Within DFT (r2SCAN), Er$_2$Mg$_2$Ru (I4/mmm) is found to have a density of 6.97 g/cm³, an energy above competing phases of -5 meV/atom and a states at Fermi level of 0.46 per eV per atom.
Within DFT (r2SCAN), In$_6$S$_7$ (P2$_1$/m) is found to have a density of 4.98 g/cm³, an energy above competing phases of 23 meV/atom and a cohesive energy of 3.40 eV/atom.
Within r2SCAN+rVV10, (NO$_2$)TaF$_6$ (Cmmm) is found to have a density of 4.35 g/cm³, an energy above competing phases of -76 meV/atom and a cohesive energy of 4.80 eV/atom.
Er$_5$Ni$_2$In (I4/mcm) was studied in DFT (PBEsol), where its density equals 9.69 g/cm³, its energy above competing phases equals 32 meV/atom and its states at Fermi level equals 1.01 per eV per atom.
Within DFT (r2SCAN), Fe$_{13}$Zn$_3$ (Pm$\bar{3}$m) is found to have a density of 8.01 g/cm³, an energy above competing phases of 30 meV/atom, a cohesive energy of 4.04 eV/atom and a states at Fermi level of 0.42 per eV per atom.
CaPdGe (Imm2) was studied in DFT (r2SCAN), where its density equals 6.12 g/cm³, its energy above competing phases equals -4 meV/atom, its cohesive energy equals 4.19 eV/atom and its states at Fermi level equals 0.40 per eV per atom.
Within r2SCAN+rVV10, Pb$_6$Se$_5$ (C2/m) is found to have a density of 8.28 g/cm³, an energy above competing phases of 110 meV/atom, a cohesive energy of 3.42 eV/atom and a states at Fermi level of 0.08 per eV per atom.
AuIn$_5$Se$_4$S$_4$ (P$\bar{4}$2m) was studied in r2SCAN+rVV10, where its density equals 5.43 g/cm³, its energy above competing phases equals 52 meV/atom and its cohesive energy equals 3.45 eV/atom.
Within r2SCAN+U, NaTiF$_4$ (Pbcn) is found to have a density of 3.08 g/cm³ and an energy above competing phases of -24 meV/atom.
kesterite Cu$_2$BeSnSe$_4$ was studied in r2SCAN+rVV10, where its density equals 5.57 g/cm³, its energy above competing phases equals 19 meV/atom and its cohesive energy equals 3.78 eV/atom.
Ba$_3$SrMg$_2$Si$_4$O$_{14}$ (Cm) was studied in DFT (r2SCAN), where its density equals 4.12 g/cm³, its energy above competing phases equals 1 meV/atom and its cohesive energy equals 6.13 eV/atom.
Within r2SCAN+rVV10, Pb$_2$Sb$_2$Te$_4$S (P$\bar{3}$m1) is found to have a density of 7.00 g/cm³, an energy above competing phases of 12 meV/atom and a cohesive energy of 3.08 eV/atom.
Within DFT (r2SCAN), ScHfPt$_6$ (P6$_3$/mmc) is found to have a density of 18.13 g/cm³, an energy above competing phases of 33 meV/atom, a cohesive energy of 6.68 eV/atom and a states at Fermi level of 0.62 per eV per atom.
Within r2SCAN+rVV10, Ca$_3$YSe$_4$ (Cmmm) is found to have a density of 4.36 g/cm³, an energy above competing phases of 13 meV/atom, a cohesive energy of 4.97 eV/atom and a states at Fermi level of 0.24 per eV per atom.
Within r2SCAN+rVV10, Mg$_2$Ga$_2$Se$_2$S$_3$ (P$\bar{3}$m1) is found to have a density of 3.83 g/cm³, an energy above competing phases of 2 meV/atom and a cohesive energy of 3.89 eV/atom.
Within DFT (r2SCAN), ZnAl4 (R-3m) is found to have a density of 3.67 g/cm³, an energy above competing phases of 17 meV/atom, a cohesive energy of 3.15 eV/atom and a states at Fermi level of 0.34 per eV per atom.